Formula	Space group	Method	Formation energy [eV per atom]
Au₁₀ZnAg	C2/m, No. 12	DFT-PBEsol	-0.06